Simulation summary

NbSi2 [P6222], O trapped at a vacancy of Nb by DFT-r2SCAN (remark: not checked against measurements) → log₁₀ c$_v$ for 50% O trapping at 100 °C (c$_v$ in vacancies per host atom) -22.3, log₁₀ c$_v$ for 50% O trapping at 400 °C (c$_v$ in vacancies per host atom) -12.7, log₁₀ c$_v$ for 50% O trapping at 800 °C (c$_v$ in vacancies per host atom) -8.2
MoP [No. 187], oxygen trapped by the phosphorus vacancy by DFT-r2SCAN (remark: not checked against measurements) → log₁₀ c$_v$ for 50% O trapping at 100 °C (c$_v$ in vacancies per host atom) -37.7, log₁₀ c$_v$ for 50% O trapping at 400 °C (c$_v$ in vacancies per host atom) -21.2, log₁₀ c$_v$ for 50% O trapping at 800 °C (c$_v$ in vacancies per host atom) -13.6